Computed values

| Formula | Space group | Method | Remark | E<sub>form</sub> [eV atom⁻¹] |
|---|---|---|---|---|
| ScNi5 | F-43m | RPA@r2SCAN | - | -0.25 |
| NZnZr<sub>2</sub> | R-3m, no. 166 | HSE06 | doubtful: it includes the strain energy of another functional's geometry | -1.05 |
| Br<sub>6</sub>LuNa<sub>3</sub> | R3, no. 146 | PBEsol+D3 | - | -1.98 |
| Ga3BN2P2 | P-4m2 | BEEF-vdW | - | -0.25 |
| CdMoN2 | P63mc | AM05 | doubtful: it includes the strain energy of another functional's geometry | -0.33 |
| Ca2RuN2 | I4/mmm | HSE06 | doubtful: it includes the strain energy of another functional's geometry | -0.58 |
| ClFILa | R3m, no. 160 | rSCAN | doubtful: it includes the strain energy of another functional's geometry | -3.09 |
| CuPtSn<sub>8</sub> | C222, no. 21 | optB88-vdW | doubtful: it includes the strain energy of another functional's geometry | -0.11 |